Computed values

r2SCAN+rVV10 predicts that Ba₂InTiS₅ [No. 36] has an elastic stiffness constant C11 of 102 GPa, an elastic stiffness constant C12 of 28.6 GPa, an elastic stiffness constant C13 of 37.4 GPa, an elastic stiffness constant C22 of 69.8 GPa, an elastic stiffness constant C23 of 32.1 GPa and an elastic stiffness constant C33 of 80.5 GPa.
r2SCAN+rVV10 gives C₁₂H₈Eu₂N₄O₁₄ [No. 15] an elastic stiffness constant C46 of -5.4 GPa.
r2SCAN predicts that ordered W₀.₅Mo₀.₅ [No. 74] has an elastic stiffness constant C44 of 173 GPa, an elastic stiffness constant C55 of 128 GPa and an elastic stiffness constant C66 of 129 GPa.
r2SCAN predicts that Y3Pd4Ge4 [Immm] has an elastic stiffness constant C44 of 62.5 GPa, an elastic stiffness constant C55 of 61.1 GPa and an elastic stiffness constant C66 of 72.9 GPa.
r2SCAN predicts that BaRuGe2 [P21/m] (remark: elastically unstable) has an elastic stiffness constant C44 of -16.4 GPa, an elastic stiffness constant C55 of 43.0 GPa, an elastic stiffness constant C66 of 45.7 GPa, an elastic stiffness constant C15 of -8.7 GPa, an elastic stiffness constant C25 of 5.8 GPa and an elastic stiffness constant C35 of -11.9 GPa.
r2SCAN predicts that Ta₄W₃ [No. 8] has an elastic stiffness constant C11 of 374 GPa, an elastic stiffness constant C12 of 179 GPa, an elastic stiffness constant C13 of 184 GPa, an elastic stiffness constant C22 of 378 GPa, an elastic stiffness constant C23 of 187 GPa and an elastic stiffness constant C33 of 360 GPa.
r2SCAN+U gives Na₃FeO₃ [No. 9] an elastic stiffness constant C44 of 32.5 GPa, an elastic stiffness constant C55 of 28.0 GPa, an elastic stiffness constant C66 of 29.3 GPa, an elastic stiffness constant C15 of -9.1 GPa, an elastic stiffness constant C25 of 1.3 GPa and an elastic stiffness constant C35 of 1.1 GPa.
r2SCAN predicts that Y₂IrCuC [No. 123] has an elastic stiffness constant C11 of 220 GPa, an elastic stiffness constant C12 of 37.3 GPa, an elastic stiffness constant C13 of 49.8 GPa, an elastic stiffness constant C33 of 472 GPa, an elastic stiffness constant C44 of 38.3 GPa and an elastic stiffness constant C66 of 40.9 GPa.
r2SCAN gives CaSc2S4 [Cmcm] an elastic stiffness constant C44 of 35.6 GPa, an elastic stiffness constant C55 of 36.0 GPa and an elastic stiffness constant C66 of 56.9 GPa.
r2SCAN+rVV10 gives PS [No. 14] an elastic stiffness constant C44 of 6.2 GPa, an elastic stiffness constant C55 of 4.1 GPa, an elastic stiffness constant C66 of 3.8 GPa, an elastic stiffness constant C15 of 1.1 GPa, an elastic stiffness constant C25 of 0.1 GPa and an elastic stiffness constant C35 of -0.8 GPa.
r2SCAN gives Re₃B [No. 63] (remark: elastically unstable) an elastic stiffness constant C11 of 619 GPa, an elastic stiffness constant C12 of 280 GPa, an elastic stiffness constant C13 of 278 GPa, an elastic stiffness constant C22 of 620 GPa, an elastic stiffness constant C23 of 292 GPa and an elastic stiffness constant C33 of 595 GPa.
r2SCAN gives CaEu(CN₂)Br₂ [No. 8] an elastic stiffness constant C46 of 4.4 GPa.
r2SCAN+U gives ScTiO₃ [No. 148] an elastic stiffness constant C15 of 17.0 GPa.
r2SCAN gives SmMo6S8 [R-3] an elastic stiffness constant C11 of 133 GPa, an elastic stiffness constant C12 of 53.0 GPa, an elastic stiffness constant C13 of 66.7 GPa, an elastic stiffness constant C33 of 249 GPa, an elastic stiffness constant C44 of 55.8 GPa and an elastic stiffness constant C14 of 14.4 GPa.
r2SCAN predicts that Mg₃WO₆ [No. 148] has an elastic stiffness constant C11 of 257 GPa, an elastic stiffness constant C12 of 100 GPa, an elastic stiffness constant C13 of 98.7 GPa, an elastic stiffness constant C33 of 213 GPa, an elastic stiffness constant C44 of 81.7 GPa and an elastic stiffness constant C14 of -9.7 GPa.
r2SCAN+rVV10 gives Ga₃AsTe₃ [No. 8] an elastic stiffness constant C46 of 5.6 GPa.